Simulation summary

PBEsol predicts that Si substituting for Hf at the (110) twin boundary in monoclinic HfO2 (charge 0, one solute atom per 1.15 nm²) (remark: not checked against measurements) has a ΔE_seg for the lowest-energy segregation site, bulk HfO2 substitutional reference (negative = attractive) of -0.99 eV.